{"formula": "regular Al-O bond near the interface of Al2O3 on cation-terminated In0.5Ga0.5As(001)", "case": "1.3 Å into the amorphous Al2O3 from interface 1, the upper cation-terminated (001) face of In0.5Ga0.5As against Al2O3, total charge 0, reaction: among the atoms of Al-O + H2, a step that breaks Ga-O, O-Al, O-Al and H-H and forms Ga-H, In-O and O-H", "xc": "RPBE", "remark": "one path at one site in one model; a more direct path may be much lower; the start differs between HSE06 and r2SCAN; not checked against measurements", "forward activation energy [eV]": 1.59}
{"formula": "a regular Si-N bond near the interface of Si2N2O on Si(001)", "case": "2.2 Å into the amorphous Si2N2O from interface 1, total charge 0, reaction: Si-N + H2 → Si-H + H-N", "xc": "RPBE", "remark": "one path at one site in one model; not checked against measurements", "forward activation energy [eV]": 0.90, "E_a,rev [eV]": 1.49, "ΔE = E_final − E_initial [eV]": -0.59}
{"formula": "unsaturated bond on a C atom bonded to three Si atoms, close to the interface of SiO2 on the polar faces of 4H-SiC, model 4", "case": "0.8 Å into the 4H-SiC from interface 2, the C face, (000-1), of 4H-SiC against SiO2, total charge 0, reaction: C• + H2 → C-H + H", "xc": "r²SCAN", "remark": "one path at one site in one model; the same calculation in HSE06 missed its lab check", "forward activation energy [eV]": 0.41, "E_a,rev [eV]": 0.30, "ΔE = E_final − E_initial [eV]": 0.12}
{"formula": "oxygen atom at a regular site near the amorphous SiO2/amorphous InGaZnO4 interface", "case": "3.2 Å into the amorphous SiO2 from interface 1, total charge +1, reaction: O-H → H on another O, sought towards the channel's middle", "xc": "HSE06", "remark": "one path at one site in one model; may include a change elsewhere in the stack; not checked against measurements", "forward activation energy [eV]": 0.78, "E_a,rev [eV]": 1.94, "ΔE = E_final − E_initial [eV]": -1.16}
{"formula": "O vacancy near the interface of HfO2 on SiO2 on Si(110)", "case": "1.9 Å into the amorphous SiO2 from interface 1, the upper (110) face of Si against SiO2, total charge 0, reaction: Si-Si + H2 → Si-H + H-Si", "xc": "HISS", "remark": "one path at one site in one model; not checked against measurements", "forward activation energy [eV]": 1.88, "E_a,rev [eV]": 2.43, "ΔE = E_final − E_initial [eV]": -0.54}
{"formula": "Ge2Si≡Si• center near the interface of HfO2/SiO2 with Si0.75Ge0.25(001) coherently strained to Si", "case": "0.6 Å into the Si0.75Ge0.25 from interface 4, the lower (001) face of Si0.75Ge0.25 against SiO2, total charge 0, reaction: Si-H + H′2 → Si-H′ + HH′", "xc": "RPBE", "remark": "one path at one site in one model; the same calculation in HSE06 missed its lab check", "forward activation energy [eV]": 2.44, "E_a,rev [eV]": 2.43, "ΔE = E_final − E_initial [eV]": 0.00}
{"formula": "dangling bond of N3≡Ga• type near the Si3N4 interface with both polar faces of Al0.25Ga0.75N", "case": "0.6 Å into the Al0.25Ga0.75N from interface 1, the metal face, (0001), of Al0.25Ga0.75N against Si3N4, total charge 0, reaction: Ga• + H2 → Ga-H + H", "xc": "r2SCAN+rVV10", "remark": "one path at one site in one model; the released atom ends up bonded, not free; an end point may not be fully relaxed; more than one step, with one saddle converged; the path dips below its start; not checked against measurements", "forward activation energy [eV]": 0.29}
{"formula": "an N dangling bond (backed by two Si) near the interface of nitrided SiO2 on Si0.75Ge0.25(110) strained to Si", "case": "0.3 Å into the amorphous SiO2 from interface 2, total charge 0, reaction: N-H → bare N + H in a nearby bond", "xc": "HISS", "remark": "one path at one site in one model; the bonds that change differ from those named; not checked against measurements", "forward activation energy [eV]": 3.43}
{"formula": "regular Zr-O bond near the a-ZrO2/a-SiO2 interface", "case": "2.1 Å into the amorphous ZrO2 from interface 1, total charge 0, reaction: Zr-O + H2O → Zr-OH + H-O", "xc": "r2SCAN+rVV10", "remark": "one path at one site in one model; the bonds that change differ from those named; an end point may not be fully relaxed; may include a change elsewhere in the stack; more than one step, with one saddle converged; not checked against measurements", "forward activation energy [eV]": 1.78}
{"formula": "Si(001)/SiO2 interface", "case": "Si dangling bond (backed by three Si, a model of the Pb1 centre) near the interface, 0.6 Å into the Si from interface 2, total charge 0, reaction: Si-H + HF → Si-F + H2", "xc": "HSE06", "remark": "one path at one site in one model; not checked against measurements", "forward activation energy [eV]": 1.62}
{"formula": "dangling bond on an N atom bonded to two Si, near Si3N4/polar-GaN interfaces", "case": "5.2 Å into the amorphous Si3N4 from interface 1, the Ga face, (0001), of GaN against Si3N4, total charge 0, reaction: N• + H2 → N-H + H", "xc": "HSE06", "remark": "one path at one site in one model; not checked against measurements", "forward activation energy [eV]": 0.63, "E_a,rev [eV]": 0.84, "ΔE = E_final − E_initial [eV]": -0.21}
{"formula": "a Ge dangling bond (backed by two Ge and one O) near the interface of GeO2 on Ge(001)", "case": "0.9 Å into the Ge from interface 1, total charge 0, reaction: Ge• + H2O → Ge-OH + H", "xc": "HSE06", "remark": "one path at one site in one model; the released atom ends up bonded, not free; an end point may not be fully relaxed; more than one step, with one saddle converged; the path dips below its start; not checked against measurements", "forward activation energy [eV]": 1.66}
{"formula": "an O vacancy near the interface of amorphous HfO2 on amorphous SiO2", "case": "2.7 Å into the amorphous HfO2 from interface 1, total charge +1, reaction: H in the O vacancy → the vacancy + H on a nearby anion", "xc": "r²SCAN", "remark": "one path at one site in one model; not checked against measurements", "forward activation energy [eV]": 3.21, "E_a,rev [eV]": 0.30, "ΔE = E_final − E_initial [eV]": 2.91}
{"formula": "a regular Si-N bond near the interface of Si3N4 on Si(001)", "case": "0.5 Å into the Si from interface 1, total charge 0, reaction: Si-N + H2 → Si-H + H-N", "xc": "RPBE", "remark": "one path at one site in one model; not checked against measurements", "forward activation energy [eV]": 1.41, "E_a,rev [eV]": 1.34, "ΔE = E_final − E_initial [eV]": 0.07}
{"formula": "threefold-coordinated Si atom with one dangling bond and three Si neighbours, near the interface between Al2O3 and Si(001)", "case": "0.9 Å into the Si from interface 1, the upper (001) face of Si against Al2O3, total charge 0, reaction: Si• + NH3 → Si-NH2 + H", "xc": "r2SCAN+rVV10", "remark": "one path at one site in one model; the bonds that change differ from those named; the released atom ends up bonded, not free; not checked against measurements", "forward activation energy [eV]": 1.72}
{"formula": "an O vacancy near the interface of SiO2 on Si0.5Ge0.5(001) strained to Si", "case": "0.9 Å into the Si0.5Ge0.5 from interface 1, total charge 0, reaction: Si-Si + H2 → Si-H + H-Si", "xc": "HSE06", "remark": "one path at one site in one model; the reactants have a lower arrangement; not checked against measurements", "forward activation energy [eV]": 1.45, "ΔE = E_final − E_initial [eV]": -0.64}
{"formula": "oxygen vacancy (V_O) close to the interface between amorphous Al2O3 and amorphous InGa3Zn2O8", "case": "5.1 Å into the amorphous Al2O3 from interface 2, total charge +2, reaction: H in the O vacancy + H on a nearby anion → the vacancy + H2", "xc": "r²SCAN", "remark": "one path at one site in one model; the reactants have a lower arrangement; not checked against measurements", "forward activation energy [eV]": 0.67, "ΔE = E_final − E_initial [eV]": 0.65}
{"formula": "normal Si-Si bond near the interface between Si(001) and Si4O5N2", "case": "1.0 Å into the Si from interface 1, total charge 0, reaction: among the atoms of Si-Si + HCl, a step that breaks Si-Si and Cl-H and forms Si-H, Si-Cl and Si-H", "xc": "RPBE", "remark": "one path at one site in one model; a more direct path may be much lower; not checked against measurements", "forward activation energy [eV]": 1.38, "E_a,rev [eV]": 0.77}
{"formula": "oxygen vacancy (V_O) close to the interface between amorphous HfO2 and amorphous In2O3", "case": "1.3 Å into the amorphous In2O3 from interface 1, total charge +1, reaction: H in the O vacancy → the vacancy + H on a nearby anion", "xc": "HSE06", "remark": "one path at one site in one model; may include a change elsewhere in the stack; not checked against measurements", "forward activation energy [eV]": 1.47}
{"formula": "oxygen vacancy close to the interface between amorphous Al2O3 and (-201) β-Ga2O3", "case": "1.1 Å into the β-Ga2O3 from interface 1, total charge +2, reaction: H in the O vacancy + H on a nearby anion → the vacancy + H2", "xc": "HISS", "remark": "one path at one site in one model; the reactants have a lower arrangement; not checked against measurements", "forward activation energy [eV]": 0.53, "ΔE = E_final − E_initial [eV]": 0.25}
{"formula": "Ga dangling bond back-bonded to three N atoms near the SiO2/GaN(1-100) interface", "case": "0.7 Å into the GaN from interface 1, total charge 0, reaction: Ga• + H2 → Ga-H + H", "xc": "RPBE", "remark": "one path at one site in one model; a doubtful saddle; no saddle lies above both ends; not checked against measurements", "forward activation energy [eV]": 1.09}
{"formula": "a regular O atom near the interface of amorphous HfO2 on amorphous InGa3Zn2O8", "case": "3.4 Å into the amorphous HfO2 from interface 1, total charge +1, reaction: O-H → H on another O, sought towards the channel's middle", "xc": "HSE06", "remark": "one path at one site in one model; an end point may not be fully relaxed; may include a change elsewhere in the stack; not checked against measurements", "forward activation energy [eV]": 0.62}
{"formula": "oxygen atom at a regular site near the amorphous Al2O3/amorphous InGaZnO4 interface", "case": "2.0 Å into the amorphous Al2O3 from interface 1, total charge +1, reaction: O-H → H on another O, sought towards the channel's middle", "xc": "r²SCAN", "remark": "one path at one site in one model; not checked against measurements", "forward activation energy [eV]": 0.09, "E_a,rev [eV]": 0.40, "ΔE = E_final − E_initial [eV]": -0.30}
{"formula": "near-interface V_O, amorphous HfO2 on 1L WS2", "case": "1.1 Å into the amorphous HfO2 from interface 1, total charge +1, reaction: H in the O vacancy → the vacancy + H on a nearby anion", "xc": "r2SCAN+rVV10", "remark": "one path at one site in one model; a lower spin state wasn't relaxed; not checked against measurements", "forward activation energy [eV]": 2.84, "E_a,rev [eV]": 0.70, "ΔE = E_final − E_initial [eV]": 2.14}